Simulation summary

With RPBE-D3//r2SCAN+rVV10, we obtain for NO on a Si(100)-(2×1) slab whose dimer atoms each carry one H (coverage 0.85 per nm², reacted: its N on 2 Si, inserted into a surface bond, and in the surface 1 Si-Si bond opened) (remark: not checked against measurements; other products may be lower) a reactive adsorption energy from the gas (negative if exothermic) of -1.07 eV.
Calculations on a Sb atom occupying a Cd lattice site (SbCd) in zinc-blende cadmium sulfide with DD-RSH-CAM (remark: a charge may not be stable) yield a zero phonon line (electron capture at charge +2) of 1.77 eV, a relaxation energy (electron capture at charge +2) of 0.61 eV, a mean phonon energy (electron capture at charge +2) of 34 meV, a lower bound on the Huang Rhys factor (electron capture at charge +2) of 18.0, a classical barrier to nonradiative capture (electron capture at charge +2) of 0.55 eV and an emission peak if radiative (electron capture at charge +2) of 1.16 eV.
With PBEsol ΔSCF on r2SCAN+rVV10 geometries, we obtain for a C atom (in C2H6N; bonded to 3 H and N; one of 2 alike) of the adsorbed product of the step Ti(NMe2)4 → Ti(NMe2)3* + NMe2* on bare W(110) surface (coverage = 0.88/nm2) (remark: its lab check passed, but had no case like this; the product may have lower forms) a core-level C 1s binding energy (from the Fermi level, calibrated to one measured line) of 285.28 eV.
With r2SCAN+rVV10, we obtain for tricarbonyl(trimethylenemethane)ruthenium adsorbed on a full inhibitor layer of acetylacetone (enol) (bound by Hacac → C5H7O2* + ½ H2; 3.3 per nm²), less one molecule per cell, on pristine Mo(110) (1.54 nm² surface unit cell) (remark: not checked against measurements; it binds more strongly between the inhibitors) a molecular adsorption energy (negative if bound) of -0.59 eV.
Calculations on gaseous CF2ICFI with ωB97M-V//ωB97X-D3(BJ) (remark: not checked against measurements) yield an adiabatic electron affinity (the anion is in loosely held pieces) of 3.29 eV.
Calculations on gaseous CrF4 (name: chromium tetrafluoride) with ωB97X-D3(BJ) yield a Cr-F distance (center to ligand) of 1.700 Å, a smallest F-Cr-F angle of 109 degrees and a largest F-Cr-F angle of 110 degrees.
Calculations on adsorbed CrO$_{2}$Cl$_{2}$ on hydroxylated alpha-Al$_{2}$O$_{3}$(0001), 15.3 bridging OH/nm² (adsorbed without dissociation, 0.73/nm²) with r2SCAN+rVV10 (remark: the gap nearly closes, so it's sensitive to the cell and method) yield a net Bader charge on the adsorbate of -0.11 e and a vacuum level shift on adsorption of 0.16 eV.
With ωB97M-V/SMD//B3LYP-D4, we obtain for the first transition state in the aqueous cleavage of the Si-N bond of SiH-NH at a corner of the cage Si4(NH)6, whose other corners bear H (a cluster model of silicon nitride) by HF (3 further explicit waters, etchant at 1 mol/L, associative path; at this point: Si-F forms) a Si-N Wiberg bond order (bond to the leaving group) of 0.52, an intrinsic atomic orbital charge on the central Si of 1.47 e, an intrinsic atomic orbital charge on the leaving N of -0.95 e and a Si-F Wiberg bond order (forming bond) of 0.19.
With r2SCAN ΔSCF on r2SCAN+rVV10 geometries, we obtain for a C atom (in C13H17Hf; bonded to 3 C and Hf; one of 2 alike) of the adsorbed product of the step O-H* + Hf(MeCp)2Me(OMe) → O-Hf(MeCp)2Me* + MeOH on (101) surface of α-cristobalite SiO$_{2}$ with a single-silanol density of 4.9 nm⁻² (coverage = 0.61/nm2) (remark: not checked against measurements; the product may have lower forms) a core-level C 1s binding-energy shift (relative to C bonded to 3 C and Hf in gaseous Hf(MeCp)2Me(OMe)) of 0.26 eV, an initial-state part of the C 1s shift (relative to C bonded to 3 C and Hf in gaseous Hf(MeCp)2Me(OMe)) of 0.79 eV and a final-state (screening) part of the C 1s shift (relative to C bonded to 3 C and Hf in gaseous Hf(MeCp)2Me(OMe)) of -0.53 eV.
With r2SCAN-D4/SMD//B3LYP-D4 with no outer waters, we obtain for the anation of [Cr(H$_{2}$O)$_{6}$]³⁺ by C$_{6}$H$_{4}$N$_{3}$⁻ in aqueous medium to yield [Cr(C$_{6}$H$_{5}$N$_{3}$)(OH)(H$_{2}$O)$_{4}$]²⁺ and H$_{2}$O (ligand, in any protonation state: benzotriazole) (remark: the same calculation in ωB97M-V/SMD missed its lab check; the method's mean absolute error on like measurements is 8.8 log units) a log10 of the binding constant at 25 °C of 18.7.
With HSE06-D3(BJ)//r2SCAN+rVV10, we obtain for the reaction Ge-H* + InMe3 → Ge-InMe2* + CH4 (ligand exchange on a hydrogen-ended surface) on H-saturated Ge(100)-(2×1) dimer surface, one H per dimer atom (surface cell area 1.28 nm²) (remark: not checked against measurements) an adsorption energy before reaction (negative if bound) of -0.69 eV, a reaction energy (from the separated reactants to the separated products) of -1.64 eV, a reaction energy (from the separated reactants to the adsorbed products, before desorption) of -1.80 eV and a desorption energy of the gaseous product of 0.16 eV.
With r²SCAN, we obtain for polar orthorhombic ZrO$_{2}$ (space group Pca2_1) with compensating V_O on 1.56% of O sites and Y on 6.25% of cation sites, the dopants filling adjacent cation planes normal to the b axis in turn (Zr$_{30}$Y$_{2}$O$_{63}$ cell at zero stress, most favorable ferroelectric switching path found without constraints in 32 formula units) (remark: not checked against measurements) a switching barrier of 21.6 meV per formula unit.
When YRh (Pm-3m) is measured, a = 3.41 Å (CsCl type, 298 K). Calculations on B2 YRh (space group Pm-3m) with r²SCAN yield a lattice constant a of 3.416 Å.
With r²SCAN, we obtain for interstitial H in Si2N2O (space group Cmc21) (in its lowest form at each charge) (remark: not checked against measurements) a lowest principal value of the elastic dipole (positive if it expands the crystal) (charge -1, Fermi level at the valence band top) of 0.6 eV, a middle principal value of the elastic dipole (positive if it expands the crystal) (charge -1, Fermi level at the valence band top) of 4.7 eV and a highest principal value of the elastic dipole (positive if it expands the crystal) (charge -1, Fermi level at the valence band top) of 11.7 eV.
With r2SCAN-D4/SMD//B3LYP-D4, we obtain for the reaction B(NH$_{2}$)$_{2}$(NHB(OH)$_{2}$) + H$_{2}$O = B(NH$_{2}$)$_{3}$ + B(OH)$_{3}$ (aqueous, as written) (undissociated species, c = 1 mol/L, pure H2O as implicit solvent only) (remark: checked against only a few measurements) a Gibbs energy of reaction at 25 °C of -37.8 kJ/mol.
Calculations on gaseous BF2Br⁻ (doublet, anion of: bromodifluoroborane) with ωB97X-D3(BJ) (remark: the ion is at best metastable) yield a B-F distance (center to ligand) of 1.380 Å, a B-Br distance of 2.149 Å, a Br-B-F angle of 109 degrees and a F-B-F angle of 112 degrees.
With r2SCAN+rVV10 on rescaled PBEsol geometries, we obtain for a (112)-oriented surface of CoSi$_{2}$ (cobalt disilicide) (fluorite structure, unreconstructed, stoichiometric, vicinal to (111), terraces terminated by a complete Si-Co-Si trilayer, second most stable edge termination in PBEsol at mid-range chemical potentials, lowest-coordinated atom 5-fold Si) (remark: not checked against measurements) a surface energy of 2.41 J/m2.
Calculations on interstitial O in bixbyite In2O3 (space group Ia-3) (charge -1, spin 1/2, about C1 symmetry, nucleus: O with 4 In at 2.15 to 2.43 Å and 1 O at 2.23 Å, part of the defect and with the most spin) with r2SCAN on HSE06 geometries (remark: this charge is never the stable one; in a test radical the isotropic part was over 25% off the all-electron value) yield an isotropic ¹⁷O hyperfine coupling a of -80.0 MHz and an axial ¹⁷O hyperfine coupling b (A∥ = a + 2b) of -97.8 MHz.
With HSE06, we obtain for Cl on O's site in amorphous In-Zn oxide (In:Zn = 2:1) (at an O site originally bonded to In at 2.05 Å, In at 2.10 Å, In at 2.20 Å, In at 2.34 Å) (remark: a learned potential made the glass; not checked against measurements; one site in one model; includes a lasting rearrangement of the glass) a reaction energy of filling the O vacancy (negative if favourable) (from ½Cl2, charge 0 when empty and +1 when filled, Fermi level at the conduction band minimum) of -2.07 eV and a reaction energy of filling the O vacancy (negative if favourable) (from ½Cl2, charge +2 when empty and +1 when filled, Fermi level at the conduction band minimum) of -0.40 eV.
With ωB97M-V//ωB97X-D3(BJ), we obtain for the gas-phase dissociative electron attachment e⁻ + ZrF3(OH) → ZrF3⁻ + OH (remark: not checked against measurements) a thermochemical threshold energy at 0 K of 4.52 eV.
With DD-RSH-CAM, we obtain for O in an interstitial position (O$_\text{i}$) in CdI2-type hafnium disulfide (remark: a further charge may be stable; a lower state may be missing; this method missed its lab check) a highest stable charge of 0.00 e and a lowest stable charge of -2 e.
Calculations on an isolated C⁰–Nb⁰ atom pair (lowest state identified, atoms colliding head-on, vs. initial relative kinetic energy) with scalar-relativistic Hartree-Fock (remark: not checked against measurements) yield a distance of closest approach (at 1 eV) of 1.426 Å, a distance of closest approach (at 3 eV) of 1.352 Å, a distance of closest approach (at 10 eV) of 1.205 Å, a distance of closest approach (at 30 eV) of 1.033 Å, a distance of closest approach (at 100 eV) of 0.815 Å and a distance of closest approach (at 300 eV) of 0.607 Å.
With LDA, we obtain for t-ZrO$_{2}$ (space group P42/nmc) co-doped with 6.25% Gd and 3.12% Ti on cation sites plus 1.56% compensating V_O per O site (unstressed, disorder represented by a single Zr$_{29}$Gd$_{2}$TiO$_{63}$ quasirandom cell) (remark: the same calculation in r2SCAN+rVV10 missed its lab check) an energy relative to the polar Pca21 phase of -33.0 meV per formula unit.
With HSE06-D3(BJ)//r2SCAN+rVV10, we obtain for the reaction CoCp2 → Co(C5H5)* + C5H5* (CoCp2 = bis(cyclopentadienyl)cobalt) on Cu$_{2}$O(100) model of the Cu native oxide, with 5.6 bridging OH sites per nm² (1.43 nm² surface unit cell) (remark: not checked against measurements) a reaction energy (from the separated reactants to the adsorbed products) of 0.23 eV.